gas-phase reaction SiH3(SMe) → SiH2 + MeSH; ωB97M-V//PBE0-D3(BJ) (remark: not checked against measurements; the saddle lies below the separated products); ΔH‡_298K for a single step 252.2 kJ/mol; G_TS − G_reactants at 298 K and 1 bar, single step 251 kJ/mol; G_TS − G_reactants at 500 K and 1 bar, single step 250 kJ/mol; G_TS − G_reactants at 700 K and 1 bar, single step 249 kJ/mol
gas-phase reaction NbH5 + NH3 → NbH4(NH2) + H2; r²SCAN-D4//ωB97M-V (remark: not checked against measurements; the reactants first form a complex; the barrier from the reactants' complex may be much higher); single-step enthalpy barrier at 298 K from separated reactants -64.0 kJ/mol
gas-phase protolysis MoCp(CO)2(NO) + HCl → MoCl(CO)2(NO) + CpH; r²SCAN-D4//ωB97X-D3(BJ) (remark: the same calculation in ωB97M-V missed its lab check on activation energies; the saddle lies below the separated products); activation enthalpy at 298 K relative to the separated reactants on the singlet surface 87.7 kJ/mol
vapor-phase abstraction reaction of Nb(CH3)3Cl2 with hydrogen atoms producing Nb(CH3)3Cl and HCl; ωB97M-V//ωB97X-D3(BJ) (remark: this method missed its lab check on activation energies); enthalpy of the doublet transition state relative to the separated reactants at 298 K 30.6 kJ/mol
exchange reaction TiI4(g) + Si2H6(g) → TiHI3(g) + SiH3SiH2I(g); PBE0-D3(BJ)//ωB97X-D3(BJ) (remark: not checked against measurements; the saddle lies below the separated products); activation enthalpy at 298 K relative to the separated reactants on the singlet surface 84.3 kJ/mol
gas-phase reaction Ru(C2H5)Cp(CO) + Si(OH)(CH3)(OSiH3)2 → RuH(OSi(CH3)(OSiH3)2)(C2H5)Cp(CO), second reactant: a molecular model of a silanol beside a methyl; surface modeled: a low-k organosilicate; PW6B95-D3(BJ)//ωB97X-D3(BJ) (remark: not checked against measurements); activation enthalpy at 298 K relative to the separated reactants on the singlet surface 77.8 kJ/mol
gas-phase reaction NbI5 + H2O → NbI4(OH) + HI; ωB97M(2)//PBE0-D3(BJ) (remark: not checked against measurements; the barrier from the reactants' complex may be much higher); single-step enthalpy barrier at 298 K from separated reactants 31.8 kJ/mol
the gas-phase reaction SiH3OCH(CH3)2 → CH3CHCH2 + SiH3OH; rev-vdW-DF2//PBE0-D3(BJ) (remark: the same calculation in ωB97M-V missed its lab check on main-group barriers); activation enthalpy ΔH‡ at 298 K, one step 212.5 kJ/mol
exchange reaction MoOF4(g) + SiH2Cl2(g) → MoH(O)F3(g) + SiHCl2F(g); PW6B95-D3(BJ)//ωB97X-D3(BJ) (remark: not checked against measurements); activation enthalpy at 298 K relative to the separated reactants on the singlet surface 65.3 kJ/mol
gas-phase reaction SiMe2(OMe)2 + HF → SiMe2F(OMe) + MeOH; ωB97M(2)//PBE0-D3(BJ) (remark: not checked against measurements; the barrier from the reactants' complex may be much higher); single-step enthalpy barrier at 298 K from separated reactants 56.3 kJ/mol
addition reaction RuOF4 + NH3 → Ru(NH2)(OH)F4 in the gas phase; PBE0-D3(BJ)//ωB97X-D3(BJ) (remark: not checked against measurements; spin-contaminated); activation enthalpy at 298 K relative to the separated reactants on the singlet surface 121.1 kJ/mol
gas-phase reaction NbCl5 + H2O → NbCl4(OH) + HCl; CCSD(T)//PBE0-D3(BJ) (remark: not checked against measurements; the barrier from the reactants' complex may be much higher); single-step enthalpy barrier at 298 K from separated reactants 14.3 kJ/mol